DFT results

PET-MAD-S 1.6 (machine-learned potential) run on Mg4SSe4Sn (space group R3m, no. 160) finished: single-crystal elastic constant C44 = 43.90 GPa, Poisson's ratio (Voigt–Reuss–Hill average) = 0.232, v_L (polycrystal) = 5.221 km/s, polycrystalline transverse sound velocity = 3.086 km/s, θ_D^el = 366.8 K